## N₃RhSr₃ [#176], neutral native Sr interstitial (Srᵢ), 28-atom supercell, elemental reference states
vdW-DF-cx results
remark: doubtful: it includes the strain energy of another functional's geometry
formation energy: 1.2 eV

## InSe₃Sn, sheet
LDA results
calculated widest gap near the Fermi level: 0.754 eV
calculated gap between filled and empty levels: 0.754 eV